| Crystal | Symmetry | Case | Functional | Remark | Result |
|---|---|---|---|---|---|
| Ga3InSe4 | P3m1 | +1.2% uniaxial strain along [11-20] | PBE+D3(BJ) | - | ΔE vs. the undeformed cell 0.835 meV/atom; σ (uniaxial, tension positive) 0.867 GPa |
| ZrTe2 | - | 2D sheet, +3% biaxial strain in its plane | GGA-PBE | - | ΔE vs. the undeformed cell 11.89 meV/atom; mean in-plane 2D stress (positive = tensile) 1.463 N/m |
| Sn2NiPdAg4 | P-4m2 | +1.5% shear strain between [001] and [110] | SCAN | doubtful: it includes the strain energy of another functional's geometry | ΔE vs. the undeformed cell 0.624 meV/atom |
| Al2Ni3Pt3 | Pmmm | +0.8% biaxial strain in the (001) plane | PET-OMat-S (machine-learned potential) | - | ΔE vs. the undeformed cell 1.256 meV/atom; average in-plane normal stress (+ tensile, − compressive) 1.857 GPa |
| Ga4TeSe2S | R3m | +4.5% biaxial strain in the (0001) plane, other dimensions held | PET-OMAD-S+D3(BJ) (machine-learned potential) | - | ΔE vs. the undeformed cell 31.87 meV/atom; average in-plane normal stress (+ tensile, − compressive) 4.416 GPa |
| Zn3HgCdS5 | R3m | +0.8% biaxial strain in the (0001) plane | PET-OMat-S (machine-learned potential) | - | ΔE vs. the undeformed cell 1.001 meV/atom; average in-plane normal stress (+ tensile, − compressive) 0.863 GPa |
| wurtzite LiCl | - | +4.5% shear strain between [0001] and [11-20] | GGA-PBEsol | - | ΔE vs. the undeformed cell 1.049 meV/atom; shear stress τ 0.370 GPa |
| cubic perovskite NbSrO3 | Pm-3m | +1.6% uniaxial strain along [111] | PET-OMAD-S (machine-learned potential) | - | ΔE vs. the undeformed cell 1.477 meV/atom; σ (uniaxial, tension positive) 2.256 GPa |
| SnZrPb2O6 | I4mm | +1% biaxial strain in the (001) plane | DFT-LDA | - | ΔE vs. the undeformed cell 2.415 meV/atom; average in-plane normal stress (+ tensile, − compressive) 2.792 GPa |
| η-Sn4Au | Ccce | +1.6% biaxial strain in the (010) plane | GGA-PBEsol | doubtful | ΔE vs. the undeformed cell 2.746 meV/atom |
| CuNa3O3 | P42/mnm | -1.5% biaxial strain in the (110) plane | SevenNet-0 (machine-learned potential) | - | ΔE vs. the undeformed cell 2.287 meV/atom; average in-plane normal stress (+ tensile, − compressive) -1.836 GPa |
| AlGaInP3 | P3m1 | +2.25% biaxial strain in the (11-20) plane | PET-OMAD-S (machine-learned potential) | - | ΔE vs. the undeformed cell 9.998 meV/atom; average in-plane normal stress (+ tensile, − compressive) 3.208 GPa |
| SnSiO4 | Cmmm | +0.75% biaxial strain in the (001) plane | SevenNet-0+D3(BJ) (machine-learned potential) | - | ΔE vs. the undeformed cell 1.421 meV/atom; average in-plane normal stress (+ tensile, − compressive) 2.987 GPa |
| MgKP | P4/nmm | -1.5% biaxial strain in the (110) plane | GGA-PBE | - | ΔE vs. the undeformed cell 2.527 meV/atom; average in-plane normal stress (+ tensile, − compressive) -1.083 GPa |
| Ag3Ca3PAs2 | P-6 | -1.2% biaxial strain in the (0001) plane | GGA-PBEsol | - | ΔE vs. the undeformed cell 2.450 meV/atom; average in-plane normal stress (+ tensile, − compressive) -1.658 GPa |
| BAlNP | R3m | +1% biaxial strain in the (0001) plane | SevenNet-l3i5 (machine-learned potential) | - | ΔE vs. the undeformed cell 2.371 meV/atom; average in-plane normal stress (+ tensile, − compressive) 3.259 GPa |
| Si3GeSn2 | Imm2 | +1.6% uniaxial strain along [001] | GFN1-xTB (tight binding) | - | ΔE vs. the undeformed cell 1.375 meV/atom; σ (uniaxial, tension positive) 0.788 GPa |
| GaAlIn2As4 | Pm | +1.5% biaxial strain in the (010) plane | PET-OMat-S (machine-learned potential) | - | ΔE vs. the undeformed cell 4.111 meV/atom; average in-plane normal stress (+ tensile, − compressive) 1.621 GPa |
| W3Ti5C4 | R3m | -0.5% biaxial strain in the (0001) plane | PET-MAD-S 1.6 (machine-learned potential) | - | ΔE vs. the undeformed cell 0.720 meV/atom; average in-plane normal stress (+ tensile, − compressive) -1.840 GPa |
| beta-InSe | - | -3% biaxial strain in the (0001) plane | PET-OMAD-S+D3(BJ) (machine-learned potential) | - | ΔE vs. the undeformed cell 13.16 meV/atom; average in-plane normal stress (+ tensile, − compressive) -2.770 GPa |
| SnSi3C2Ge2 | Pm | +3.6% shear strain between [001] and [010] | DFT-LDA | - | ΔE vs. the undeformed cell 3.771 meV/atom; shear stress τ 2.208 GPa |
| SnGe4Si | C2 | +1.8% shear strain between [100] and [010] | GGA-PBEsol | - | ΔE vs. the undeformed cell 1.380 meV/atom; shear stress τ 1.159 GPa |
| GaS | - | 2D sheet, +3% biaxial strain in its plane | CHGNet 0.3.0 (machine-learned potential) | - | ΔE vs. the undeformed cell 8.528 meV/atom; mean in-plane 2D stress (positive = tensile) 1.466 N/m |
| HfZrTiGeO8 | I-4 | +2% biaxial strain in the (001) plane | PET-OMAD-S (machine-learned potential) | - | ΔE vs. the undeformed cell 11.71 meV/atom; average in-plane normal stress (+ tensile, − compressive) 8.769 GPa |